Formula  Space group  Case  Method  Remark  E_surf [J/m^2]
CaCuRuSi2  I-4m2, #119  (100) surface, 9.9 Å thick layer  HSE06  doubtful: it includes the strain energy of another functional's geometry  1.47